Simulation summary

According to DFT-HSE06, Pt on Si's site near the interface of pseudomorphic Si0.75Ge0.25 on Si(001) (in Si0.75Ge0.25, 2.1 Å from interface 1, bonded to 4 Si atoms) (remark: one site in one model) has a transition level above valence band of Si0.75Ge0.25 (0/-1) of 0.65 eV, a transition level below conduction band of Si0.75Ge0.25 (0/-1) of 0.26 eV, a transition level above valence band of Si (0/-1) of 0.92 eV and a transition level below conduction band of Si (0/-1) of 0.21 eV.

At the DFT-r2SCAN level, a V_O carrying 2 extra H atoms near the interface of HfO2/SiO2 on a Si0.75Ge0.25(001) substrate strained to Si (1.3 Å inside the amorphous SiO2 layer, measured from interface 1 with the upper (001) face of Si0.75Ge0.25) (remark: one site in one model; one charge is only metastable; the passivant doesn't stay bonded at the defect; its depth differs with its charge; the same calculation in HSE06 missed its lab check) shows a transition level above valence band of Si0.75Ge0.25 (+2/+1) of 0.75 eV and a transition level above valence band of Si0.75Ge0.25 (+1/0) of -3.46 eV.

According to TASK, H_i near the SiO2/Si0.75Ge0.25(110) interface, Si0.75Ge0.25 strained to Si (interface 2, 9.4 Å into the Si0.75Ge0.25, charge-dependent bonding: 1 Ge + 1 Si (q = +1), 1 Si (q = -1)) (remark: one site in one model; a metastable level in HSE06; includes a wider rearrangement of the stack; its depth differs with its charge; the same calculation in HSE06 missed its lab check) has a transition level above valence band of Si0.75Ge0.25 (0/-1) of 0.26 eV.